First-principles data

Task: estimate the r2SCAN+U result for Ni2CdAsO6 (P1).
Answer: net magnetic moment μ 0.00 μ_B/atom

Q: What does r2SCAN+rVV10 give for C10H24Mn2O14 (P-1)?
A: The net magnetic moment μ is 0.00 μ_B/atom.

Q: What does r2SCAN+U give for Np2PaK3O9 (C2)?
A: The net magnetic moment μ is 0.00 μ_B/atom.

Q: What does r2SCAN+U give for V2O6As (P212121)?
A: The net magnetic moment μ is 0.33 μ_B/atom.

Task: estimate the r2SCAN+U result for Fe2Tl2O7 (R-3m).
Answer: net magnetic moment μ 0.72 μ_B/atom

Task: estimate the r2SCAN meta-GGA result for Na3MnIn3S8 (R-3m).
Answer: net magnetic moment μ 0.00 μ_B/atom

Q: What does r2SCAN+U+rVV10 give for Na2Co2(C2O4)3·2H2O (P21/c)?
A: The net magnetic moment μ is 0.00 μ_B/atom.

Task: estimate the r2SCAN meta-GGA result for HfSc3Y (Pmma).
Answer: net magnetic moment μ 0.00 μ_B/atom

Task: estimate the r2SCAN+U result for RbK2UF6 (R3).
Answer: net magnetic moment μ 0.30 μ_B/atom

Q: What does r2SCAN+U+rVV10 give for TlCr2Br6 (P-31m)?
A: The net magnetic moment μ is 0.78 μ_B/atom.

Q: What does r2SCAN meta-GGA give for Ru6MnTa5 (Immm)?
A: The net magnetic moment μ is 0.49 μ_B/atom.

Q: What does r2SCAN meta-GGA give for Co3Ta4 (P6/mmm)?
A: The net magnetic moment μ is 0.00 μ_B/atom.

Task: estimate the r2SCAN+rVV10 result for HfCsCl14 (P1).
Answer: net magnetic moment μ 0.06 μ_B/atom

Task: estimate the r2SCAN+U result for MnKP4O12 (C2/m).
Answer: net magnetic moment μ 0.00 μ_B/atom

Q: What does r2SCAN+rVV10 give for RbYbFeSe3 (Cmcm)?
A: The net magnetic moment μ is 0.00 μ_B/atom.

Q: What does r2SCAN meta-GGA give for Ga5CuTi6 (Cmmm)?
A: The net magnetic moment μ is 0.11 μ_B/atom.